Computed values

## film of cubic AlP (110) on tetragonal NiF2 (100)
r²SCAN+rVV10 results
work of separation per unit area: 1.38 J/m2
shortest distance across the interface: 1.75 Å
interfacial dipole energy: -0.294 eV

## bilayer AuSe
r²SCAN+rVV10 results
remark: this method failed a lab check: work of separation
separation energy per unit area: 0.405 J/m2

## film of α-MoB (001) on fcc Cu (100), lattice match 4
r²SCAN+rVV10 results
work of separation per unit area: 3.52 J/m2
shortest distance across the interface: 1.99 Å
ΔΦ (MoB relative to Cu): 0.164 eV

## film of fluorite CaF2 (111) on monoclinic Gd3BiO3 (001)
r²SCAN+rVV10 results
work of separation per unit area: 0.725 J/m2
shortest distance across the interface: 2.29 Å
interfacial dipole energy: 0.299 eV

## film of tetragonal AlGaAs2 (001) [zincblende (100)] on tetragonal Cu2WS4 (001)
r²SCAN+rVV10 results
work of separation per unit area: 0.459 J/m2
shortest distance across the interface: 2.70 Å
interfacial dipole energy: 0.365 eV

## film of c-BN (110) on monoclinic HfZrO4 (10-2) [ferroelectric hafnia (210)], lattice match 2
r²SCAN+rVV10 results
work of separation per unit area: 1.17 J/m2
shortest distance across the interface: 1.47 Å
interfacial dipole energy: 1.37 eV

## film of NaTl-type LiGa (100) on scheelite-type HfGeO4 (001)
r²SCAN+rVV10 results
remark: this method failed a lab check: work of separation
work of separation per unit area: 1.18 J/m2

## film of tetragonal Si3Ge (112) [diamond structure (110)] on monoclinic Zn2V2O7 (021)
r²SCAN+rVV10 results
work of separation per unit area: 1.71 J/m2
shortest distance across the interface: 1.66 Å
interfacial dipole energy: -0.684 eV

## film of tetragonal Si3Ge (210) [diamond structure (310)] on rhombohedral KNdS2 (10-14)
r²SCAN+rVV10 results
work of separation per unit area: 0.617 J/m2
shortest distance across the interface: 2.20 Å
interfacial dipole energy: 1.44 eV

## film of cubic TaN (100) on hexagonal WS2 (0001)
r²SCAN+rVV10 results
remark: this method failed a lab check: work of separation
work of separation per unit area: 0.827 J/m2

## film of cubic SrN2O6 (110) on orthorhombic Sb2S3 (100)
r²SCAN+rVV10 results
work of separation per unit area: 0.327 J/m2
shortest distance across the interface: 2.85 Å
interfacial dipole energy: 0.575 eV

## film of antifluorite Ir2P (111) on fcc Cu (111)
r²SCAN+rVV10 results
work of separation per unit area: 3.18 J/m2
shortest distance across the interface: 2.44 Å
ΔΦ (Ir2P relative to Cu): 0.0690 eV

## P21/m Pt6Si5(001) on Fm-3m Cu(110)
r²SCAN+rVV10 results
work of separation per unit area: 3.15 J/m2
shortest distance across the interface: 2.42 Å
ΔΦ (Pt6Si5 relative to Cu): 0.605 eV

## film of 1T'-MoTe2 (001) on enargite Cu3AsS4 (010)
r²SCAN+rVV10 results
remark: this method failed a lab check: work of separation
work of separation per unit area: 0.473 J/m2

## P63/mmc Be(0001) on Fm-3m Ac(111)
r²SCAN+rVV10 results
work of separation per unit area: 2.46 J/m2
shortest distance across the interface: 2.86 Å
ΔΦ (Be relative to Ac): 2.26 eV

## film of bcc Li (100) on hexagonal Ru7B3 (10-10)
r²SCAN+rVV10 results
work of separation per unit area: 2.98 J/m2
shortest distance across the interface: 2.22 Å
ΔΦ (Li relative to Ru7B3): -1.73 eV